initially bare Mo(110), then modified (added H: 21.5 per nm²), recoil ejection of H from the surface, kick along the outward normal to the H atom, which has 2 H-Mo bonds to the surface and is outermost, 0.84 nm² cell at 0 K by r2SCAN molecular dynamics (remark: this method missed its lab check on differences between elements' cohesive energies; from the kinematics of one elastic head-on hit from behind, so not a sputtering threshold) → He ion energy at which the maximum energy transfer equals the threshold recoil energy 4.13 eV, Ne ion energy at which the maximum energy transfer equals the threshold recoil energy 14.7 eV, Ar ion energy at which the maximum energy transfer equals the threshold recoil energy 27.7 eV, Kr ion energy at which the maximum energy transfer equals the threshold recoil energy 56.6 eV, Xe ion energy at which the maximum energy transfer equals the threshold recoil energy 87.9 eV, critical electron-beam energy for recoil ejection 1.22 keV
free-standing single-layer graphene, recoil ejection of C from the surface, C in the outermost position with 3 C–C bonds to the surface, given a kick 25° off the outward normal in a randomly chosen open azimuth, supercell area 3.91 nm², 0 K by r2SCAN molecular dynamics (remark: this method missed its lab check on differences between elements' cohesive energies; from the kinematics of one elastic head-on hit from behind, so not a sputtering threshold) → He ion energy at which the maximum energy transfer equals the threshold recoil energy 28.0 eV, Ne ion energy at which the maximum energy transfer equals the threshold recoil energy 22.4 eV, Ar ion energy at which the maximum energy transfer equals the threshold recoil energy 29.5 eV, Kr ion energy at which the maximum energy transfer equals the threshold recoil energy 47.9 eV, Xe ion energy at which the maximum energy transfer equals the threshold recoil energy 68.3 eV, critical electron-beam energy for recoil ejection 104 keV
clean MgO(100) surface, recoil ejection of Mg from the surface, Mg bound to the surface by 5 Mg-O bonds and 0.04 Å lower than the top atom of the slab, kicked 25° off the outward normal along a random unobstructed azimuth, 1.41 nm² lateral cell, 0 K by r2SCAN molecular dynamics (remark: not checked against measurements; from the kinematics of one elastic head-on hit from behind, so not a sputtering threshold) → He ion energy at which the maximum energy transfer equals the threshold recoil energy 32.5 eV, Ne ion energy at which the maximum energy transfer equals the threshold recoil energy 15.9 eV, Ar ion energy at which the maximum energy transfer equals the threshold recoil energy 16.8 eV, Kr ion energy at which the maximum energy transfer equals the threshold recoil energy 22.6 eV, Xe ion energy at which the maximum energy transfer equals the threshold recoil energy 29.9 eV, critical electron-beam energy for recoil ejection 152 keV
bare bixbyite In2O3(111), recoil ejection of O from the surface, 1.78 nm² slab at 0 K, O launched along the outward normal from 1.36 Å below the top atom, 4 bonds to substrate In by r2SCAN molecular dynamics (remark: not checked against measurements; from the kinematics of one elastic head-on hit from behind, so not a sputtering threshold) → He ion energy at which the maximum energy transfer equals the threshold recoil energy 11.5 eV, Ne ion energy at which the maximum energy transfer equals the threshold recoil energy 7.48 eV, Ar ion energy at which the maximum energy transfer equals the threshold recoil energy 9.04 eV, Kr ion energy at which the maximum energy transfer equals the threshold recoil energy 13.7 eV, Xe ion energy at which the maximum energy transfer equals the threshold recoil energy 19.1 eV, critical electron-beam energy for recoil ejection 51.3 keV
amorphous InGaZnO4 slab, bare before 0.9 HCl per nm² were added, recoil ejection of Cl from the surface, T = 0 K, cell area A = 1.16 nm², outward recoil ⊥ surface, outermost Cl bound to 2 substrate Zn atoms by r2SCAN molecular dynamics (remark: not checked against measurements; the fragment may still share charge with the slab where its flight was stopped; not converged with the k-mesh; a learned potential made the glass; from the kinematics of one elastic head-on hit from behind, so not a sputtering threshold) → He ion energy at which the maximum energy transfer equals the threshold recoil energy 13.0 eV, Ne ion energy at which the maximum energy transfer equals the threshold recoil energy 5.13 eV, Ar ion energy at which the maximum energy transfer equals the threshold recoil energy 4.76 eV, Kr ion energy at which the maximum energy transfer equals the threshold recoil energy 5.67 eV, Xe ion energy at which the maximum energy transfer equals the threshold recoil energy 7.08 eV, critical electron-beam energy for recoil ejection 71.6 keV
(110) surface of aluminum, initially bare, with 6.7 oxygen atoms added per square nanometer, recoil ejection of Al from the surface, outward kick perpendicular to the surface on the Al atom (7 Al-Al plus 4 Al-O surface bonds, 1.75 Å below the top atom), 0.90 nm² supercell at 0 K by r2SCAN molecular dynamics (remark: this method missed its lab check on differences between elements' cohesive energies; from the kinematics of one elastic head-on hit from behind, so not a sputtering threshold) → He ion energy at which the maximum energy transfer equals the threshold recoil energy 18.8 eV, Ne ion energy at which the maximum energy transfer equals the threshold recoil energy 8.63 eV, Ar ion energy at which the maximum energy transfer equals the threshold recoil energy 8.78 eV, Kr ion energy at which the maximum energy transfer equals the threshold recoil energy 11.5 eV, Xe ion energy at which the maximum energy transfer equals the threshold recoil energy 14.9 eV, critical electron-beam energy for recoil ejection 95.1 keV
monolayer of MoS2, then modified (S replaced by Cl: 1.4 per nm²), recoil ejection of Mo from the surface, kick along the outward normal to the Mo atom, which has 5 Mo-S and 1 Mo-Cl bonds to the surface and lies 1.77 Å below the highest atom, 1.40 nm² cell at 0 K by r2SCAN molecular dynamics (remark: not checked against measurements; it probably has to squeeze past another atom; from the kinematics of one elastic head-on hit from behind, so not a sputtering threshold) → He ion energy at which the maximum energy transfer equals the threshold recoil energy 99.4 eV, Ne ion energy at which the maximum energy transfer equals the threshold recoil energy 26.6 eV, Ar ion energy at which the maximum energy transfer equals the threshold recoil energy 18.4 eV, Kr ion energy at which the maximum energy transfer equals the threshold recoil energy 15.4 eV, Xe ion energy at which the maximum energy transfer equals the threshold recoil energy 15.7 eV, critical electron-beam energy for recoil ejection 461 keV
α-quartz SiO2(0001) (9.7 geminal Si–OH per nm²) modified with HCl at 4.2 nm⁻², recoil ejection of Cl from the surface, kick along the outward normal to the Cl atom, which has no covalent bonds to the surface and lies 1.03 Å below the highest atom, 1.44 nm² cell at 0 K by r2SCAN molecular dynamics (remark: not checked against measurements; it's an ion on the surface but leaves neutral, so this includes moving an electron; may be off, as the trajectory didn't conserve energy well; from the kinematics of one elastic head-on hit from behind, so not a sputtering threshold) → He ion energy at which the maximum energy transfer equals the threshold recoil energy 5.60 eV, Ne ion energy at which the maximum energy transfer equals the threshold recoil energy 2.21 eV, Ar ion energy at which the maximum energy transfer equals the threshold recoil energy 2.05 eV, Kr ion energy at which the maximum energy transfer equals the threshold recoil energy 2.45 eV, Xe ion energy at which the maximum energy transfer equals the threshold recoil energy 3.05 eV, critical electron-beam energy for recoil ejection 32.0 keV
H-passivated 2×1 Si(100) surface with each dimer atom capped by a single H, recoil ejection of H from the surface, θ = 50° from the outward normal, φ random over open azimuths, highest atom H bound to the surface by 1 H-Si bond, 1.18 nm² cell, T = 0 K by r2SCAN molecular dynamics (remark: this method missed its lab check on differences between elements' cohesive energies; a weaker kick sends it skimming sideways, and might free it in the end; from the kinematics of one elastic head-on hit from behind, so not a sputtering threshold) → He ion energy at which the maximum energy transfer equals the threshold recoil energy 7.14 eV, Ne ion energy at which the maximum energy transfer equals the threshold recoil energy 25.3 eV, Ar ion energy at which the maximum energy transfer equals the threshold recoil energy 47.8 eV, Kr ion energy at which the maximum energy transfer equals the threshold recoil energy 97.7 eV, Xe ion energy at which the maximum energy transfer equals the threshold recoil energy 152 eV, critical electron-beam energy for recoil ejection 2.11 keV
reconstruction of clean monoclinic HfO2(001) in which S was then put in place of O at 0.9 per nm², recoil ejection of Hf from the surface, θ = 0° kick along the outward normal to Hf, anchored by 5 Hf-O and 1 Hf-S bonds, 0.88 Å below the highest atom, 1.06 nm² cell, 0 K by r2SCAN molecular dynamics (remark: not checked against measurements; may be off, as the trajectory didn't conserve energy well; from the kinematics of one elastic head-on hit from behind, so not a sputtering threshold) → He ion energy at which the maximum energy transfer equals the threshold recoil energy 173 eV, Ne ion energy at which the maximum energy transfer equals the threshold recoil energy 40.6 eV, Ar ion energy at which the maximum energy transfer equals the threshold recoil energy 24.8 eV, Kr ion energy at which the maximum energy transfer equals the threshold recoil energy 17.0 eV, Xe ion energy at which the maximum energy transfer equals the threshold recoil energy 15.2 eV, critical electron-beam energy for recoil ejection 711 keV
clean RuO2(110) surface, recoil ejection of O from the surface, T = 0 K, cell area A = 1.18 nm², outward recoil ⊥ surface, outermost O bound to 2 substrate Ru atoms by r2SCAN molecular dynamics (remark: not checked against measurements; r2SCAN probably overstates the slab's magnetism; from the kinematics of one elastic head-on hit from behind, so not a sputtering threshold) → He ion energy at which the maximum energy transfer equals the threshold recoil energy 9.16 eV, Ne ion energy at which the maximum energy transfer equals the threshold recoil energy 5.94 eV, Ar ion energy at which the maximum energy transfer equals the threshold recoil energy 7.18 eV, Kr ion energy at which the maximum energy transfer equals the threshold recoil energy 10.9 eV, Xe ion energy at which the maximum energy transfer equals the threshold recoil energy 15.1 eV, critical electron-beam energy for recoil ejection 41.1 keV
clean TiN(100) after replacing N with 2 O at 5.6 nm⁻², recoil ejection of Ti from the surface, kick along the outward normal to the Ti atom, which has 1 Ti-N and 4 Ti-O bonds to the surface and is outermost, 0.71 nm² cell at 0 K by r2SCAN molecular dynamics (remark: not checked against measurements; the free atom's calculated spin isn't the real one's; from the kinematics of one elastic head-on hit from behind, so not a sputtering threshold) → He ion energy at which the maximum energy transfer equals the threshold recoil energy 50.4 eV, Ne ion energy at which the maximum energy transfer equals the threshold recoil energy 17.2 eV, Ar ion energy at which the maximum energy transfer equals the threshold recoil energy 14.5 eV, Kr ion energy at which the maximum energy transfer equals the threshold recoil energy 15.5 eV, Xe ion energy at which the maximum energy transfer equals the threshold recoil energy 18.3 eV, critical electron-beam energy for recoil ejection 251 keV